{"compound": "monoclinic C30H18", "space_group": "C2/c, #15", "system": "at 4 GPa", "method": "HSE06+D3", "computed direct gap Eg,dir [eV]": 1.503}
{"compound": "monoclinic Cu1 Te2 Y1", "space_group": "C2/m, #12", "method": "HSE12s", "computed direct gap Eg,dir [eV]": 1.337, "directional harmonic mean hole mass ⟨1/mh*⟩⁻¹ [mₑ]": 0.337}
{"compound": "hexagonal Ni1 O2", "space_group": "P6_3mc, #186", "method": "HISS", "computed direct gap Eg,dir [eV]": 3.337}
{"compound": "orthorhombic B2 P1 Sb1", "space_group": "Pmc2_1, #26", "method": "CAM-B3LYP", "computed direct gap Eg,dir [eV]": 4.174}
{"compound": "orthorhombic CH4N2Se", "space_group": "Pnma, #62", "system": "lattice fixed to that of CH4N2S", "method": "HSE06+D3", "computed direct gap Eg,dir [eV]": 4.062}
{"compound": "Al3InP4S12Se4", "space_group": "P1", "method": "r2SCAN", "computed direct gap Eg,dir [eV]": 2.542}
{"compound": "trigonal Al3 As1 In1 P3", "space_group": "P3m1, #156", "method": "SCAN+rVV10", "computed direct gap Eg,dir [eV]": 2.050}
{"compound": "monoclinic As5 Ga6 P1", "space_group": "C2, #5", "system": "[100] axis strained uniaxially by +1%", "method": "DD-RSH-CAM", "computed direct gap Eg,dir [eV]": 1.495}
{"compound": "trigonal La2 Lu1 O9 Y3", "space_group": "P3m1, #156", "method": "HSE06", "computed direct gap Eg,dir [eV]": 5.560}
{"compound": "tetragonal Si1 Sn1", "space_group": "I-4, #82", "system": "under biaxial strain of +0.8% in the (001) plane", "method": "M05-2X", "computed direct gap Eg,dir [eV]": 3.233}
{"compound": "cubic Br6 Ti1 Zn1", "space_group": "Fm-3m, #225", "method": "HSE06", "computed direct gap Eg,dir [eV]": 1.612}
{"compound": "tetragonal Pb2 Se1 Te3 Zn2", "space_group": "P-4m2, #115", "method": "HSEsol", "computed direct gap Eg,dir [eV]": 1.346, "directional harmonic mean hole mass ⟨1/mh*⟩⁻¹ [mₑ]": 0.414}
{"compound": "orthorhombic SiS2", "space_group": "Ibam, #72", "method": "r2SCAN+D3(BJ)", "computed direct gap Eg,dir [eV]": 3.507}
{"compound": "rhombohedral Al2 Cd3 Se6", "space_group": "R3, #146", "system": "lattice fixed to that of Zn3Al2Se6", "method": "evGW@r2SCAN", "computed direct gap Eg,dir [eV]": 3.018}
{"compound": "orthorhombic O2 S1", "space_group": "Aea2, #41", "method": "evGW@r2SCAN", "computed direct gap Eg,dir [eV]": 8.866}
{"compound": "orthorhombic Cl2 Hg1", "space_group": "Pnma, #62", "system": "under biaxial strain of +3% in the (100) plane", "method": "evGW0@r2SCAN", "computed direct gap Eg,dir [eV]": 6.016, "measured": "unstrained Cl2 Hg1 (Pnma): band gap 4.4 eV"}